Simulation summary

4H-SiC, S substituting for C adjacent to a N interstitial defect (S_C–N_i), h configuration on the C sublattice, M(q = 0) = 1 μ_B, M(q = -1) = 0 μ_B, with the q = 0 state metastable; DD-r2SCAN (remark: one charge is never the lowest (negative U); such values missed their lab check); reorganisation energy λ for q = 0, starting at the q = -1 equilibrium geometry: 0.56 eV; SHR in charge state 0, from the geometry of charge state -1: 9.0; ħΩ (charge 0, 0/-1 configuration coordinate): 56 meV; reorganisation energy λ for q = -1, starting at the q = 0 equilibrium geometry: 0.70 eV; SHR in charge state -1, from the geometry of charge state 0: 10; ħΩ (charge -1, 0/-1 configuration coordinate): 63 meV